DFT results

amorphous Ga-Zn oxide (Ga:Zn = 2:1), O atom (neighbours Ga at 1.85 Å (which has 4 O), Ga at 1.87 Å (4 O), Ga at 1.88 Å (3 O); 3.3 Å from the defect) at an O vacancy holding one H (charge 0; as H on metal; the missing O was bonded to 3 Ga; nearest metals Ga at 1.7 Å, Ga at 1.7 Å, Ga at 2.0 Å, Ga at 3.3 Å and Zn at 3.4 Å) | LAK on r²SCAN geometries (remark: not checked against measurements; a learned potential made the glass; this form is never the stable one in HSE06) | isotropic ¹⁷O hyperfine coupling: -50.3 MHz | principal ¹⁷O hyperfine value (smallest in size): -44.6 MHz | principal ¹⁷O hyperfine value (middle in size): -44.8 MHz | principal ¹⁷O hyperfine value (largest in size): -61.5 MHz
bare NiAl(110) surface, surface Al atom (bonded to 6 Ni and 4 Al, and to Cl of the adsorbate; level with the adsorbate-free surface's top heavy atom) beside adsorbed atomic Cl, adsorbed at an areal density of 1.08/nm² | PBEsol ΔSCF on r²SCAN+rVV10 geometries (remark: its lab check passed, but had no case like this) | core-level Al 2p3/2 binding-energy shift (relative to the substrate's own line): 0.44 eV
W(NtBu)2(NMe2)2 adsorbed on chlorinated monoclinic HfO2(-111), with 2.3 terminal Cl and 6.9 bridging Cl per nm², associative (non-dissociative) adsorption at 0.57 nm⁻² | HSE06-D3//r²SCAN+rVV10 (remark: not checked against measurements) | adsorption energy (negative if bound): -1.05 eV
bare Mo(110) surface, C atom (in CH3; bonded to 3 H, and to 3 Mo of the surface) of reacted AlMe2(OiPr) (split into C4H10AlO (on Mo) and CH3 (on Mo)), adsorbed at an areal density of 0.89/nm² | RPBE ΔSCF on r²SCAN+rVV10 geometries (remark: its lab check passed, but had no case like this; other products may be lower) | core-level C 1s binding energy (from the Fermi level, calibrated to one measured line): 284.32 eV